crystal & space group & system & method & remark & bulk modulus [GPa] \\
\hline
cubic Au$_7$Co & Fm$\bar{3}$m & - & HSE & not the ground state & 145 \\
trigonal MgSnSeTe & P3m1 & - & rVV10 & - & 26 \\
cubic Nb$_4$CuTe$_8$ & F$\bar{4}$3m & - & r²SCAN & - & 62 \\
trigonal Al$_6$NP$_4$As & P3m1 & - & BEEF-vdW & - & 86 \\
monoclinic La$_3$Cu$_2$Sn$_4$ & C2/m & at the lattice parameters of La$_3$Au$_2$Sn$_4$ & r²SCAN & - & 52 \\
triclinic CrPtF$_6$ & P$\bar{1}$ & at the lattice parameters of CuPtF$_6$ & r²SCAN & - & 52 \\
tetragonal Cs$_2$TeCl$_4$I$_2$ & I4/m & - & r²SCAN & - & 12 \\
tetragonal YTaGa & P4/nmm & - & GGA-PBEsol & - & 95 \\
monoclinic Cd$_2$Ru$_3$O$_8$ & C2/m & - & GGA-PBEsol & - & 156 \\
monoclinic Mg$_2$HgZnS$_4$ & Cm & - & MACE-MPA-0 (machine-learned potential) & - & 58 \\
monoclinic La$_3$Ru$_2$Ga$_3$ & C2/m & - & GGA-PBEsol & - & 73 \\
orthorhombic TaNbIr & Fmmm & - & GGA-PBEsol & - & 247 \\